Computed values

| compound | system | theory | remark | result |
|---|---|---|---|---|
| SiO2/Si(001) stack (structure 3) | O atom (bonded to 2 Si at 1.64 Å with an angle of 129°; 2.5 Å from the defect's centre; 1.8 Å into the Si from the interface) at a regular Si-Si bond with added NH (charge 0; 1.2 Å into the Si from the interface) in a stack | PBEsol ΔSCF on HSE06 geometries | atoms' shifts narrowly missed their lab check; one small model of the interface; includes this model's interface dipole | EB − ⟨EB⟩ for O 1s (average taken inside the amorphous SiO2 without the defect) -1.43 eV; O 1s initial-state shift with respect to the average binding energy in the interior of the amorphous SiO2 without the defect -0.10 eV; screening contribution to the O 1s binding-energy shift with respect to the average inside the a-SiO2 without the defect -1.33 eV |
| amorphous ternary oxide containing gallium and zinc in a mole ratio of 1 to 1 | O atom (neighbours Ga at 1.85 Å (which has 4 O), Ga at 2.00 Å (6 O), Zn at 2.04 Å (4 O), Zn at 2.18 Å (3 O); 2.87 Å from the defect) at an O vacancy (charge 0; the missing O was bonded to 1 Ga and 2 Zn; nearest metals Zn at 1.4 Å, Ga at 1.7 Å, Zn at 1.9 Å, Ga at 3.1 Å and Ga at 3.4 Å) | HSE06 ΔSCF on r²SCAN geometries | not checked against measurements; a learned potential made the glass | O 1s core-level shift (CLS) from the mean O binding energy in the pristine film 0.14 eV |
| amorphous ternary oxide containing gallium and zinc in a mole ratio of 1 to 5 | O atom (neighbours Ga at 1.85 Å (which has 4 O), Ga at 1.89 Å (4 O), Zn at 2.13 Å (2 O), Zn at 2.20 Å (5 O); 3.36 Å from the defect) at an O vacancy holding one H (charge -1; as H on metal; the missing O was bonded to 1 Ga and 3 Zn; nearest metals Zn at 1.6 Å, Zn at 2.2 Å, Zn at 2.2 Å, Ga at 2.3 Å and Zn at 3.3 Å) | r²SCAN ΔSCF | not checked against measurements; a learned potential made the glass; it may ionize in a larger cell; metals trap two of the electrons, and in HSE06 such forms are almost never as stable as charge +1; without the cell's charged background, about 0.2 eV higher per unit of positive charge | O 1s core-level shift (CLS) from the mean O binding energy in the pristine film -0.06 eV |
| baddeleyite-type hafnium oxide | Nb at the Hf position complexed with Y at the Hf position, charge 0, atom: O with 1 Nb at 1.89 Å, 1 Hf at 2.17 Å and 1 Y at 2.24 Å, 1.9 Å from the defect | r²SCAN ΔSCF | such values missed their lab check | ΔEB(O 1s) relative to the same site in the perfect lattice 0.17 eV; O 1s core-level binding energy shift relative to the average over O sites in the perfect crystal -0.08 eV; O 1s initial-state CLS vs. the equivalent site in defect-free bulk 0.43 eV; ΔEB(O 1s) due to final-state effects (vs. the same site in the pristine host) -0.26 eV |